Computed values

InGaZnO₄ in a low-density amorphous state at 5.53 g/cm³, Zn atom (bonded to 3 O; 2.33 Å from the defect) at interstitial H (charge -1; as a hydroxyl; nearest metals Zn at 2.3 Å, In at 2.5 Å, In at 2.6 Å, In at 3.0 Å and Ga at 3.5 Å) by LAK on r2SCAN geometries (remark: such values missed their lab check; a learned potential made the glass; metals trap two of the electrons, and in HSE06 such forms are almost never as stable as charge +1; includes a lasting rearrangement of the glass) => quadrupole coupling C_Q of ⁶⁷Zn 47.8 MHz
CH₃C(CH)O* → CH₃CO* + CH* on Ru(0001) by r2SCAN+rVV10//rev-vdW-DF2 (remark: the same calculation in rev-vdW-DF2 missed its lab check) => activation barrier from the adsorbed reactant 0.45 eV
Si(111), with one H on each top Si atom, reaction Si-H* + MgCp2 → Si-Mg(C5H5)* + CpH (ligand exchange on a hydrogen-ended surface), 1.15 nm² cell by rev-vdW-DF2//r2SCAN+rVV10 (remark: not checked against measurements) => adsorption energy before reaction (negative if bound) -0.39 eV, reaction energy (from the separated reactants to the separated products) 0.49 eV, reaction energy (from the separated reactants to the adsorbed products, before desorption) 0.11 eV, desorption energy of the gaseous product 0.39 eV
(101) surface of α-cristobalite SiO₂ with a single-silanol density of 4.9 nm⁻², C atom (in C10H23MoN3; bonded to N and 3 C; one of 2 alike) of the adsorbed product of the step O-Mo(NtBu)2(NMe2)* + O → O-Mo(NtBu)2(NMeCH2)* + OH (earlier: Mo(NtBu)2(NMe2)2 binds at O-H and loses NMe2 as HNMe2), adsorption density 0.61 nm⁻² by PBEsol ΔSCF on r2SCAN+rVV10 geometries (remark: its lab check passed, but had no case like this; the product may have lower forms) => core-level C 1s binding energy (from the vacuum level of the adsorbate-free surface, calibrated to one measured line) 291.28 eV